Simulation summary

| compound | symmetry | functional | result |
|---|---|---|---|
| trigonal Ga3PdRh2Sc3 | P31m | r2SCAN | lattice constant a 7.190 Å; lattice constant c 3.382 Å |
| orthorhombic AsBa2CdP | Ima2 | HSE06 | volume 31.7 Å³ per atom |